Relaxed structures from a DFT study of SiCl4 adsorbed on Si-terminated NbSi2(10-12) precovered with 5.2 I per nm²

They can include metastable forms and reference structures, such as a clean host or a free molecule. Learned potentials proposed many of the starting structures, and made any amorphous part.

A slab (Cl4I8Nb27Si61), relaxed in rev-vdW-DF2 with the first 45 atoms held:
100
Lattice="14.3393 0 0 -4.658 10.7008 0 0 0 27.5" pbc="T T F"
Si 10.837 1.617 6
Si 6.56 2.243 6.037
Si -0.275 5.184 6
Si 9.787 5.81 6.037
Si 2.952 8.751 6
Si -1.325 9.377 6.037
Si 13.782 0.504 6.487
Si 2.67 4.071 6.487
Si 5.897 7.638 6.487
Nb 8.364 0.541 6.881
Si 4.105 1.081 6.863
Nb 11.592 4.108 6.881
Si 7.332 4.648 6.863
Nb 0.479 7.674 6.881
Si 10.559 8.215 6.863
Nb 0.284 2.986 7.313
Nb 3.511 6.553 7.313
Nb 6.738 10.12 7.313
Nb 1.702 0.082 7.744
Nb 4.929 3.648 7.744
Nb 8.156 7.215 7.744
Si 9.119 3.031 7.763
Si -1.993 6.598 7.763
Si 1.234 10.165 7.763
Si 12.238 1.901 8.138
Si 1.126 5.468 8.138
Si 4.353 9.035 8.138
Si 6.803 2.023 8.588
Si 2.526 2.649 8.626
Si 10.03 5.59 8.588
Si 5.753 6.216 8.626
Si -1.082 9.157 8.588
Si 8.981 9.783 8.626
Si 9.748 0.911 9.076
Si -1.364 4.478 9.076
Si 1.863 8.045 9.076
Nb 4.331 0.947 9.47
Si 0.071 1.487 9.451
Nb 7.558 4.514 9.47
Si 3.298 5.054 9.451
Nb 10.785 8.081 9.47
Si 6.525 8.621 9.451
Nb 10.589 3.393 9.901
Nb -0.523 6.96 9.901
Nb 2.704 10.526 9.901
Nb 12.012 0.503 10.287
Si 5.097 3.433 10.322
Nb 0.896 4.062 10.283
Si 8.32 7 10.325
Nb 4.13 7.64 10.286
Si -2.79 10.568 10.323
Si 8.224 2.3 10.703
Si 11.448 5.863 10.706
Si 0.34 9.426 10.708
Si 12.837 3.069 11.147
Si 1.717 6.611 11.115
Si 4.955 10.206 11.148
Si 2.687 2.411 11.24
Si 5.914 5.977 11.236
Si 9.142 9.545 11.239
Si 5.738 1.311 11.744
Si 8.961 4.878 11.748
Si -2.159 8.445 11.742
Nb 0.276 1.387 11.993
Nb 3.505 4.948 11.998
Nb 6.73 8.522 11.993
Si 10.474 1.858 12.175
Si -0.63 5.428 12.182
Si 2.607 9.001 12.184
Nb 3.352 0.206 12.437
Nb 6.578 3.773 12.436
Nb 9.801 7.341 12.441
Nb 8.008 0.82 12.837
Nb 11.231 4.378 12.84
Si 12.274 0.363 12.909
Si 1.142 3.89 12.912
Si 4.419 7.51 12.911
Nb 0.101 7.965 12.868
Si 4.225 2.749 13.106
Si 7.437 6.32 13.111
Si -3.668 9.893 13.109
Si 8.91 3.121 13.512
Si 2.084 6.495 13.515
Si -2.209 6.671 13.515
Si 1.031 10.265 13.517
Si -1.136 2.859 13.737
Si 5.37 10.056 13.735
I 3.165 1.494 15.116
I 6.357 5.08 15.126
I 9.611 8.66 15.111
I 6.94 0.515 15.556
I 10.151 4.029 15.56
I -0.98 7.584 15.587
I -0.691 2.241 16.177
I 5.788 9.403 16.17
Cl 2.421 4.987 16.507
Cl 2.24 8.053 17.777
Si 2.721 6.119 18.18
Cl 4.68 5.999 18.725
Cl 1.543 5.408 19.679

A slab (Cl4I8Nb27Si61), relaxed in rev-vdW-DF2 with the first 45 atoms held:
100
Lattice="14.3393 0 0 -4.658 10.7008 0 0 0 27.5" pbc="T T F"
Si 10.837 1.617 6
Si 6.56 2.243 6.037
Si -0.275 5.184 6
Si 9.787 5.81 6.037
Si 2.952 8.751 6
Si -1.325 9.377 6.037
Si 13.782 0.504 6.487
Si 2.67 4.071 6.487
Si 5.897 7.638 6.487
Nb 8.364 0.541 6.881
Si 4.105 1.081 6.863
Nb 11.592 4.108 6.881
Si 7.332 4.648 6.863
Nb 0.479 7.674 6.881
Si 10.559 8.215 6.863
Nb 0.284 2.986 7.313
Nb 3.511 6.553 7.313
Nb 6.738 10.12 7.313
Nb 1.702 0.082 7.744
Nb 4.929 3.648 7.744
Nb 8.156 7.215 7.744
Si 9.119 3.031 7.763
Si -1.993 6.598 7.763
Si 1.234 10.165 7.763
Si 12.238 1.901 8.138
Si 1.126 5.468 8.138
Si 4.353 9.035 8.138
Si 6.803 2.023 8.588
Si 2.526 2.649 8.626
Si 10.03 5.59 8.588
Si 5.753 6.216 8.626
Si -1.082 9.157 8.588
Si 8.981 9.783 8.626
Si 9.748 0.911 9.076
Si -1.364 4.478 9.076
Si 1.863 8.045 9.076
Nb 4.331 0.947 9.47
Si 0.071 1.487 9.451
Nb 7.558 4.514 9.47
Si 3.298 5.054 9.451
Nb 10.785 8.081 9.47
Si 6.525 8.621 9.451
Nb 10.589 3.393 9.901
Nb -0.523 6.96 9.901
Nb 2.704 10.526 9.901
Nb 12.009 0.495 10.283
Si 5.093 3.434 10.325
Nb 0.903 4.073 10.286
Si 8.322 7.001 10.323
Nb 4.127 7.637 10.287
Si -2.788 10.566 10.322
Si 8.221 2.296 10.706
Si 11.452 5.859 10.708
Si 0.339 9.433 10.703
Si 12.829 3.044 11.115
Si 1.728 6.639 11.148
Si 4.952 10.203 11.147
Si 2.686 2.41 11.236
Si 5.915 5.978 11.239
Si 9.142 9.545 11.24
Si 5.734 1.311 11.748
Si 8.953 4.878 11.742
Si -2.147 8.445 11.744
Nb 0.278 1.381 11.998
Nb 3.503 4.955 11.993
Nb 6.73 8.521 11.993
Si 10.482 1.862 12.182
Si -0.62 5.434 12.184
Si 2.589 8.992 12.175
Nb 3.351 0.207 12.436
Nb 6.574 3.774 12.441
Nb 9.806 7.34 12.437
Nb 8.004 0.811 12.84
Nb 0.123 7.954 12.837
Si 12.254 0.324 12.912
Si 1.191 3.943 12.911
Nb 11.213 4.399 12.868
Si 4.389 7.497 12.909
Si 4.21 2.753 13.111
Si 7.444 6.327 13.11
Si -3.66 9.883 13.106
Si -1.143 2.929 13.515
Si 8.903 3.104 13.515
Si -2.196 6.698 13.517
Si 1.025 10.255 13.512
Si 2.143 6.489 13.735
Si 5.318 9.993 13.736
I 3.131 1.513 15.126
I 6.383 5.093 15.111
I 9.619 8.629 15.116
I 6.924 0.462 15.56
I 10.132 4.018 15.587
I -0.945 7.649 15.556
I 2.561 5.835 16.169
I 5.763 9.375 16.177
Cl 13.537 1.423 16.506
Cl -0.986 4.487 17.78
Si -0.499 2.554 18.179
Cl 1.462 2.437 18.717
Cl 12.67 1.837 19.68

A slab (Cl4I8Nb27Si61), relaxed in rev-vdW-DF2 with the first 45 atoms held:
100
Lattice="14.3393 0 0 -4.658 10.7008 0 0 0 27.5" pbc="T T F"
Si 10.837 1.617 6
Si 6.56 2.243 6.037
Si -0.275 5.184 6
Si 9.787 5.81 6.037
Si 2.952 8.751 6
Si -1.325 9.377 6.037
Si 13.782 0.504 6.487
Si 2.67 4.071 6.487
Si 5.897 7.638 6.487
Nb 8.364 0.541 6.881
Si 4.105 1.081 6.863
Nb 11.592 4.108 6.881
Si 7.332 4.648 6.863
Nb 0.479 7.674 6.881
Si 10.559 8.215 6.863
Nb 0.284 2.986 7.313
Nb 3.511 6.553 7.313
Nb 6.738 10.12 7.313
Nb 1.702 0.082 7.744
Nb 4.929 3.648 7.744
Nb 8.156 7.215 7.744
Si 9.119 3.031 7.763
Si -1.993 6.598 7.763
Si 1.234 10.165 7.763
Si 12.238 1.901 8.138
Si 1.126 5.468 8.138
Si 4.353 9.035 8.138
Si 6.803 2.023 8.588
Si 2.526 2.649 8.626
Si 10.03 5.59 8.588
Si 5.753 6.216 8.626
Si -1.082 9.157 8.588
Si 8.981 9.783 8.626
Si 9.748 0.911 9.076
Si -1.364 4.478 9.076
Si 1.863 8.045 9.076
Nb 4.331 0.947 9.47
Si 0.071 1.487 9.451
Nb 7.558 4.514 9.47
Si 3.298 5.054 9.451
Nb 10.785 8.081 9.47
Si 6.525 8.621 9.451
Nb 10.589 3.393 9.901
Nb -0.523 6.96 9.901
Nb 2.704 10.526 9.901
Nb 12.015 0.506 10.286
Si 5.095 3.434 10.323
Nb 0.9 4.07 10.287
Si 8.324 6.999 10.322
Nb 4.123 7.629 10.283
Si -2.792 10.568 10.325
Si 8.225 2.292 10.708
Si 11.451 5.867 10.703
Si 0.336 9.43 10.706
Si 12.84 3.072 11.148
Si 1.725 6.636 11.147
Si 4.944 10.178 11.115
Si 2.688 2.411 11.239
Si 5.914 5.978 11.24
Si 9.141 9.544 11.236
Si 5.726 1.311 11.742
Si 8.965 4.878 11.744
Si -2.151 8.445 11.748
Nb 0.276 1.389 11.993
Nb 3.503 4.954 11.993
Nb 6.732 8.515 11.998
Si 10.492 1.867 12.184
Si -0.638 5.425 12.175
Si 2.597 8.996 12.182
Nb 3.347 0.207 12.441
Nb 6.579 3.773 12.436
Nb 9.805 7.34 12.436
Nb 11.235 4.387 12.837
Nb 0.118 7.945 12.84
Si 12.303 0.376 12.911
Nb 7.986 0.831 12.868
Si 1.162 3.93 12.909
Si 4.369 7.457 12.912
Si 4.217 2.76 13.109
Si 7.452 6.316 13.106
Si -3.676 9.887 13.111
Si 8.916 3.131 13.517
Si -2.202 6.688 13.512
Si 5.311 10.061 13.515
Si 1.018 10.238 13.515
Si -1.085 2.922 13.735
Si 2.089 6.424 13.736
I 3.156 1.526 15.111
I 6.392 5.061 15.116
I 9.584 8.647 15.126
I 6.904 0.451 15.587
I 10.167 4.083 15.556
I -0.962 7.596 15.56
I -0.666 2.269 16.169
I 2.533 5.803 16.176
Cl 5.632 8.544 16.507
Cl 10.127 0.916 17.759
Si 5.944 9.684 18.172
Cl 7.905 9.56 18.71
Cl 4.769 8.987 19.679

A slab (Cl4I8Nb27Si61), relaxed in rev-vdW-DF2 with the first 45 atoms held:
100
Lattice="14.3393 0 0 -4.658 10.7008 0 0 0 27.5" pbc="T T F"
Si 10.837 1.617 6
Si 6.56 2.243 6.037
Si -0.275 5.184 6
Si 9.787 5.81 6.037
Si 2.952 8.751 6
Si -1.325 9.377 6.037
Si 13.782 0.504 6.487
Si 2.67 4.071 6.487
Si 5.897 7.638 6.487
Nb 8.364 0.541 6.881
Si 4.105 1.081 6.863
Nb 11.592 4.108 6.881
Si 7.332 4.648 6.863
Nb 0.479 7.674 6.881
Si 10.559 8.215 6.863
Nb 0.284 2.986 7.313
Nb 3.511 6.553 7.313
Nb 6.738 10.12 7.313
Nb 1.702 0.082 7.744
Nb 4.929 3.648 7.744
Nb 8.156 7.215 7.744
Si 9.119 3.031 7.763
Si -1.993 6.598 7.763
Si 1.234 10.165 7.763
Si 12.238 1.901 8.138
Si 1.126 5.468 8.138
Si 4.353 9.035 8.138
Si 6.803 2.023 8.588
Si 2.526 2.649 8.626
Si 10.03 5.59 8.588
Si 5.753 6.216 8.626
Si -1.082 9.157 8.588
Si 8.981 9.783 8.626
Si 9.748 0.911 9.076
Si -1.364 4.478 9.076
Si 1.863 8.045 9.076
Nb 4.331 0.947 9.47
Si 0.071 1.487 9.451
Nb 7.558 4.514 9.47
Si 3.298 5.054 9.451
Nb 10.785 8.081 9.47
Si 6.525 8.621 9.451
Nb 10.589 3.393 9.901
Nb -0.523 6.96 9.901
Nb 2.704 10.526 9.901
Nb 12.012 0.503 10.287
Si 5.097 3.433 10.322
Nb 0.896 4.062 10.283
Si 8.32 7 10.325
Nb 4.13 7.64 10.286
Si -2.79 10.568 10.323
Si 8.224 2.3 10.703
Si 11.448 5.863 10.706
Si 0.34 9.426 10.708
Si 12.837 3.069 11.147
Si 1.717 6.611 11.115
Si 4.955 10.207 11.148
Si 2.687 2.411 11.24
Si 5.914 5.977 11.236
Si 9.142 9.545 11.239
Si 5.738 1.311 11.744
Si 8.961 4.878 11.748
Si -2.159 8.445 11.742
Nb 0.276 1.387 11.993
Nb 3.505 4.948 11.998
Nb 6.73 8.522 11.993
Si 10.474 1.858 12.175
Si -0.63 5.429 12.182
Si 2.607 9.001 12.184
Nb 3.352 0.206 12.436
Nb 6.578 3.773 12.436
Nb 9.801 7.341 12.441
Nb 8.008 0.82 12.837
Nb 11.231 4.378 12.84
Si 12.274 0.363 12.909
Si 1.142 3.89 12.912
Si 4.418 7.51 12.911
Nb 0.101 7.965 12.868
Si 4.225 2.749 13.106
Si 7.436 6.32 13.111
Si -3.668 9.893 13.109
Si 8.91 3.121 13.512
Si 2.084 6.495 13.515
Si -2.209 6.671 13.515
Si 1.031 10.265 13.517
Si -1.137 2.858 13.736
Si 5.37 10.056 13.735
I 3.165 1.494 15.115
I 6.356 5.08 15.126
I 9.61 8.66 15.111
I 6.94 0.516 15.556
I 10.15 4.029 15.56
I -0.981 7.585 15.587
I -0.694 2.236 16.177
I 5.789 9.404 16.17
Cl 2.406 4.978 16.507
Cl 2.245 8.05 17.762
Si 2.715 6.115 18.174
Cl 4.674 5.986 18.716
Cl 1.535 5.418 19.677

A slab (Cl4I8Nb27Si61), relaxed in rev-vdW-DF2 with the first 45 atoms held:
100
Lattice="14.3393 0 0 -4.658 10.7008 0 0 0 27.5" pbc="T T F"
Si 10.837 1.617 6
Si 6.56 2.243 6.037
Si -0.275 5.184 6
Si 9.787 5.81 6.037
Si 2.952 8.751 6
Si -1.325 9.377 6.037
Si 13.782 0.504 6.487
Si 2.67 4.071 6.487
Si 5.897 7.638 6.487
Nb 8.364 0.541 6.881
Si 4.105 1.081 6.863
Nb 11.592 4.108 6.881
Si 7.332 4.648 6.863
Nb 0.479 7.674 6.881
Si 10.559 8.215 6.863
Nb 0.284 2.986 7.313
Nb 3.511 6.553 7.313
Nb 6.738 10.12 7.313
Nb 1.702 0.082 7.744
Nb 4.929 3.648 7.744
Nb 8.156 7.215 7.744
Si 9.119 3.031 7.763
Si -1.993 6.598 7.763
Si 1.234 10.165 7.763
Si 12.238 1.901 8.138
Si 1.126 5.468 8.138
Si 4.353 9.035 8.138
Si 6.803 2.023 8.588
Si 2.526 2.649 8.626
Si 10.03 5.59 8.588
Si 5.753 6.216 8.626
Si -1.082 9.157 8.588
Si 8.981 9.783 8.626
Si 9.748 0.911 9.076
Si -1.364 4.478 9.076
Si 1.863 8.045 9.076
Nb 4.331 0.947 9.47
Si 0.071 1.487 9.451
Nb 7.558 4.514 9.47
Si 3.298 5.054 9.451
Nb 10.785 8.081 9.47
Si 6.525 8.621 9.451
Nb 10.589 3.393 9.901
Nb -0.523 6.96 9.901
Nb 2.704 10.526 9.901
Nb 12.009 0.495 10.282
Si 5.093 3.434 10.326
Nb 0.903 4.073 10.288
Si 8.322 7.001 10.322
Nb 4.127 7.636 10.287
Si -2.787 10.567 10.323
Si 8.221 2.296 10.706
Si 11.453 5.86 10.706
Si 0.339 9.433 10.705
Si 12.831 3.048 11.116
Si 1.726 6.638 11.149
Si 4.952 10.202 11.147
Si 2.686 2.411 11.24
Si 5.915 5.978 11.239
Si 9.143 9.546 11.24
Si 5.735 1.31 11.75
Si 8.953 4.878 11.741
Si -2.145 8.444 11.744
Nb 0.279 1.38 11.999
Nb 3.504 4.957 11.993
Nb 6.732 8.522 11.993
Si 10.482 1.861 12.18
Si -0.622 5.429 12.184
Si 2.588 8.991 12.176
Nb 3.353 0.206 12.437
Nb 6.575 3.774 12.441
Nb 9.807 7.34 12.435
Nb 8.004 0.811 12.841
Nb 0.123 7.95 12.841
Si 12.252 0.32 12.914
Si 1.186 3.944 12.916
Nb 11.212 4.396 12.862
Si 4.395 7.5 12.906
Si 4.211 2.754 13.112
Si 7.445 6.326 13.108
Si -3.655 9.882 13.104
Si -1.169 2.892 13.516
Si 8.906 3.106 13.514
Si -2.196 6.694 13.514
Si 1.024 10.252 13.516
Si 2.162 6.508 13.738
Si 5.321 9.998 13.736
I 3.133 1.52 15.129
I 6.389 5.091 15.11
I 9.623 8.632 15.11
I 6.929 0.46 15.562
I 10.138 4.029 15.583
I -0.937 7.589 15.567
I 2.63 5.953 16.186
I 5.791 9.399 16.175
Cl -0.405 3.499 16.771
Cl 0.473 0.51 17.935
Si -0.577 2.211 18.342
Cl 11.806 1.747 18.64
Cl 0.19 3.095 20.007

A slab (I8Nb27Si60), relaxed in rev-vdW-DF2 with the first 45 atoms held:
95
Lattice="14.3393 0 0 -4.658 10.7008 0 0 0 27.5" pbc="T T F"
Si 10.837 1.617 6
Si 6.56 2.243 6.037
Si -0.275 5.184 6
Si 9.787 5.81 6.037
Si 2.952 8.751 6
Si -1.325 9.377 6.037
Si 13.782 0.504 6.487
Si 2.67 4.071 6.487
Si 5.897 7.638 6.487
Nb 8.364 0.541 6.881
Si 4.105 1.081 6.863
Nb 11.592 4.108 6.881
Si 7.332 4.648 6.863
Nb 0.479 7.674 6.881
Si 10.559 8.215 6.863
Nb 0.284 2.986 7.313
Nb 3.511 6.553 7.313
Nb 6.738 10.12 7.313
Nb 1.702 0.082 7.744
Nb 4.929 3.648 7.744
Nb 8.156 7.215 7.744
Si 9.119 3.031 7.763
Si -1.993 6.598 7.763
Si 1.234 10.165 7.763
Si 12.238 1.901 8.138
Si 1.126 5.468 8.138
Si 4.353 9.035 8.138
Si 6.803 2.023 8.588
Si 2.526 2.649 8.626
Si 10.03 5.59 8.588
Si 5.753 6.216 8.626
Si -1.082 9.157 8.588
Si 8.981 9.783 8.626
Si 9.748 0.911 9.076
Si -1.364 4.478 9.076
Si 1.863 8.045 9.076
Nb 4.331 0.947 9.47
Si 0.071 1.487 9.451
Nb 7.558 4.514 9.47
Si 3.298 5.054 9.451
Nb 10.785 8.081 9.47
Si 6.525 8.621 9.451
Nb 10.589 3.393 9.901
Nb -0.523 6.96 9.901
Nb 2.704 10.526 9.901
Nb 12.012 0.502 10.287
Si 5.098 3.433 10.322
Nb 0.896 4.061 10.282
Si 8.32 7 10.326
Nb 4.13 7.639 10.285
Si -2.79 10.568 10.323
Si 8.224 2.299 10.703
Si 11.448 5.864 10.706
Si 0.34 9.426 10.707
Si 12.837 3.068 11.147
Si 1.718 6.615 11.123
Si 4.954 10.205 11.148
Si 2.687 2.412 11.24
Si 5.913 5.977 11.237
Si 9.142 9.544 11.24
Si 5.739 1.31 11.743
Si 8.962 4.877 11.749
Si -2.159 8.445 11.743
Nb 0.276 1.388 11.993
Nb 3.506 4.947 11.999
Nb 6.73 8.522 11.992
Si 10.472 1.857 12.175
Si -0.63 5.428 12.181
Si 2.604 8.996 12.185
Nb 3.351 0.208 12.438
Nb 6.58 3.772 12.435
Nb 9.802 7.341 12.442
Nb 8.007 0.817 12.838
Nb 11.231 4.378 12.841
Si 12.272 0.363 12.909
Si 1.138 3.885 12.911
Si 4.413 7.506 12.907
Nb 0.101 7.965 12.866
Si 4.23 2.748 13.101
Si 7.436 6.319 13.111
Si -3.668 9.894 13.111
Si 8.909 3.118 13.514
Si 2.061 6.455 13.526
Si -2.207 6.672 13.515
Si 1.03 10.264 13.515
Si -1.142 2.853 13.735
Si 5.368 10.05 13.735
I 3.17 1.52 15.118
I 6.357 5.073 15.126
I 9.606 8.662 15.11
I 6.943 0.474 15.561
I 10.152 4.029 15.559
I -0.984 7.603 15.588
I -0.683 2.247 16.174
I 5.784 9.399 16.17
